{"compound": "bare Mo(110)", "system": "surface Mo atom (bonded to 10 Mo, and to N of the adsorbate; 0.1 Å above the adsorbate-free surface's top heavy atom; one of 4 alike) beside the adsorbed product of the step N2H4 → NH2* + NH2* (N2H4 dissociates at its N-N bond), coverage 0.89 per nm²", "method": "r2SCAN ΔSCF on r2SCAN+rVV10 geometries", "remark": "the product may have lower forms", "Fermi-referenced Mo 3d5/2 XPS binding energy calibrated to a single measured peak [eV]": 227.75, "XPS chemical shift of Mo 3d5/2 from the substrate component [eV]": -0.15, "Mo 3d5/2 core-level shift excluding final-state screening, relative to the same line of the substrate [eV]": -0.04, "Mo 3d5/2 final-state shift vs. the substrate line [eV]": -0.11}
{"compound": "gas-phase dissociative electron attachment e⁻ + GaCl(OEt) → Ga(OEt) + Cl⁻", "method": "CCSD(T)//ωB97X-D3(BJ)", "remark": "not checked against measurements", "0 K thermochemical limit for the reaction [eV]": -1.43}
{"compound": "β-Si3N4(0001) with 6.0 NH2 and 6.0 NH per nm²", "system": "F atom (in F4H2MoN; bonded to Mo; accepting an H bond from N; one of 3 alike) of the adsorbed product of the step N-MoF5* + NH3 → N-MoF4(NH2)* + HF (earlier: MoF6 binds at N-H and loses F as HF), coverage 0.67 per nm²", "method": "r2SCAN ΔSCF on r2SCAN+rVV10 geometries", "remark": "its lab check passed, but had no case like this; the product may have lower forms", "EB(F 1s) (adsorbate-free surface E_vac = 0, calibrated to one experimental line) [eV]": 687.73}
{"compound": "gas-phase reaction Co(iPr-amd)2 → Co(CH3CH(CH3)NC(CH3)NCHCH3)(iPr-amd) + CH3", "system": "iPr-amd: N,N'-diisopropylacetamidinate", "method": "a collision-limit estimate on r2SCAN-D4//PBE0-D3(BJ) with Lindemann falloff", "remark": "not checked against measurements; a ground state's spin is unsure", "log10 of an upper bound on the rate constant in s⁻¹ at 300 °C, in 100 Pa of N2": -4.1}